DFT results

| Crystal | Symmetry | Theory | Remark | Energy of mixing from V and Ta in the Im-3m structure [meV/atom] |
|---|---|---|---|---|
| TaV3 | Fm-3m | WC | doubtful: it includes the strain energy of another functional's geometry | 47.59 |